DFT results

When BaBiBS4 (C2/m) is calculated with r2SCAN, the energy of formation is -1.11 eV/atom.
When LuIrGe (Pnma) is calculated with PBEsol, the energy of formation is -0.95 eV/atom.
We ran PBE on Na3(OH)2Br (P21/m) and found that its energy of formation is -1.36 eV/atom.
When MnFeO2 (C2/m) is calculated with r2SCAN+U+rVV10, the energy of formation is -1.71 eV/atom.
We ran r2SCAN on Np2Co2In (P4/mbm) and found that its energy of formation is -0.12 eV/atom.
When LuSBr (P21/c) is calculated with r2SCAN, the energy of formation is -2.16 eV/atom.
We ran r2SCAN+rVV10 on Sr3BiO3Cl3 (Pnma) and found that its energy of formation is -2.69 eV/atom.
We ran r2SCAN+rVV10 on AuInSe2 (I-42m) and found that its energy of formation is -0.43 eV/atom.
We ran PBE on BaMgO2 (R-3m) and found that its energy of formation is -2.27 eV/atom.
We ran r2SCAN on Li3Tl2F7 (R3m) and found that its energy of formation is -2.54 eV/atom.
When Nd2Th3O9 (I-4m2) is calculated with r2SCAN, the energy of formation is -3.94 eV/atom.
We ran PBE on monoclinic Ni4B3 and found that its energy of formation is -0.28 eV/atom. When Ni4B3 (orthorhombic, Pnma) is measured, the formation enthalpy is -179.1 kJ/mol (298 K).
We ran PBE+U on Mn ferrite (Imma) and found that its energy of formation is -1.77 eV/atom. Experiment gives MnFe2O4 (spinel, Fd-3m) a formation enthalpy of -292.8 kcal/mol (298 K, galvanic cell EMF).
We ran PBE on K4Pd2Sn9 (I4mm) and found that its energy of formation is -0.29 eV/atom.
We ran r2SCAN on Cs2NaGdP2 (Ibam) and found that its energy of formation is -0.86 eV/atom.
When Li2ZnB2O5 (P1) is calculated with HSE06, the energy of formation is -2.26 eV/atom.
We ran r2SCAN on SrCaCuH6 (P4/nmm) and found that its energy of formation is -0.35 eV/atom.
We ran r2SCAN on FePd3B (Pm-3m) and found that its energy of formation is 0.03 eV/atom.
When Tl2BaCr2O8 (R-3m) is calculated with r2SCAN+rVV10, the energy of formation is -2.06 eV/atom.
When Fe7NiN2 (Fm-3m) is calculated with r2SCAN, the energy of formation is -0.06 eV/atom.
When MgCm2TiO6 (R-3) is calculated with r2SCAN, the energy of formation is -3.40 eV/atom.
When TiNbVAl (F-43m) is calculated with r2SCAN, the energy of formation is -0.28 eV/atom.
We ran r2SCAN on KPt6PbB2 (P6/mmm) and found that its energy of formation is -0.31 eV/atom.
We ran r2SCAN on Mn2FeSbO6 (R3) and found that its energy of formation is -1.79 eV/atom.